DFT results

* Si dangling bond with three C neighbors and an added F atom near the 4H-SiC(1-100)/SiO2 interface, 0.3 Å into the 4H-SiC from interface 1: HISS (remark: one site in one model; shallow levels aren't counted; a lower structure may be missing) stable charge state across the 4H-SiC band gap 0.00 e